Simulation summary

crystal, symmetry, case, theory, remark, orientationally averaged effective hole mass (harmonic average) [m₀]
tetragonal WSrO4, -, under 5 GPa pressure, rev-vdW-DF2, doubtful, 2.277
AlY3O6, Cm, -2.4% biaxial strain parallel to (001), PBEsol, doubtful, 3.362